Calculated properties

NiVO4 (nickel vanadium oxide) (C2/c) by r2SCAN+U → calculated direct gap Eg^dir 0.73 eV
HgCH3Cl (P21/m) by HSE06 → calculated direct gap Eg^dir 5.61 eV
NbOBr2 (niobium oxide dibromide) (P-1) by HSE06 → calculated direct gap Eg^dir 1.90 eV
InGa2AlSb4 (I-4) by HSE06 → calculated direct gap Eg^dir 0.96 eV
As2O4Si (P42/m) by HSE06 → calculated direct gap Eg^dir 2.87 eV
SnS2 (tin(IV) sulfide) (I-4) by r2SCAN → calculated direct gap Eg^dir 2.62 eV [experiment: SnS2 (CdI2 type, P-3m1): smallest direct gap 2.88 eV (single crystal, forbidden direct transitions, optical absorption)]
NaYO2 (C2/c) by HSE06 → calculated direct gap Eg^dir 5.97 eV
Pb2GaCl7 (P21/m) by HSE06 → calculated direct gap Eg^dir 4.89 eV
Cd2Sb2O7 (Fd-3m) by r2SCAN → calculated direct gap Eg^dir 1.44 eV
Cu2MgSiTe4 (I-42m) by HSEsol → calculated direct gap Eg^dir 1.70 eV, theoretical density 5.27 g cm⁻³, signed distance to the hull of all other phases (positive above) -2 meV atom⁻¹
Ba2Br3Se (P-1) by HSE06 → calculated direct gap Eg^dir 3.24 eV
LuHO (lutetium oxyhydride) (Pnma) by HSE06 → calculated direct gap Eg^dir 5.40 eV